Calculated properties

amorphous InGaZnO4 of low density (4.75 g/cm³), O atom (neighbours Ga at 1.86 Å (which has 4 O), In at 2.13 Å (5 O), In at 2.24 Å (5 O), In at 2.25 Å (5 O); 2.49 Å from the defect) at an O vacancy holding two H (charge 0; as two H on metals; the missing O was bonded to 2 In and 1 Ga; nearest metals Ga at 1.7 Å, In at 2.0 Å, In at 2.4 Å, Ga at 3.3 Å and Zn at 3.8 Å)
functional: DFT (r2SCAN)
remark: not checked against measurements; a learned potential made the glass; with the core hole its sign may differ
initial-state O 1s binding-energy shift (relative to its element's mean in the defect-free film): 0.18 eV
initial-state O 1s binding-energy shift (relative to the same atom without the defect): -0.73 eV